an interstitial H2 molecule in amorphous InGaZnO4 of low density (5.24 g/cm³), mean over sites beside voids; DD-PBE0 (remark: a learned potential made the glass; not checked against measurements); lowest single-hop barrier (charge 0, from H2 to one H on metal and a hydroxyl): 0.55 eV; lowest single-hop barrier (charge 0, H2 moves to another place): 0.90 eV